Computed values

formula	space group	system	method	ΔV/V0 at 15% tensile strain [%]	ΔV/V0 at 16.2% tensile strain [%]	ΔV/V0 at 17.5% tensile strain [%]	ΔV/V0 at 18.8% tensile strain [%]	ΔV/V0 at 20% tensile strain [%]
Si	Fd-3m	ordered alloy formed by replacing 1 out of every 16 Si atoms with B, Si15B (F-43m), uncharged cell, stretched in the [111] direction with all other strains free to relax	DFT (r2SCAN)	10.5	11.6	12.7	13.9	15.1